r2SCAN+rVV10 gives NiPS3 in C2/m a mean distance from the Ni site to its 6 nearest neighbours of 2.445 Å.
r2SCAN+rVV10 predicts that MgNi2Cl6 in C2/m has a mean distance from the Ni site to its 6 nearest neighbours of 2.400 Å.
r2SCAN predicts that Ba4PtNi in C2/m has a mean distance from the Ni site to its 6 nearest neighbours of 3.098 Å.